Simulation summary

Calculations on monoclinic Bi6La3SbAs2 (C2/m, No. 12) with GGA-PBEsol yield a bulk elastic modulus of 63 GPa.

Calculations on AlB2N2P (I-4m2) (at 10 GPa) with r²SCAN yield a calculated VBM–CBM gap of 1.29 eV.